Formula; Space group; Method; Result
ScNi2Si2; I4/mmm, tetragonal; MS2; density of states within about 0.2 eV of the Fermi level 0.690 states/eV per atom
In; I4/mmm; PBE+D3; "density of states within about 0.2 eV of the Fermi level 0.468 states/eV per atom; mean Fermi velocity 14.41 10⁵ m/s"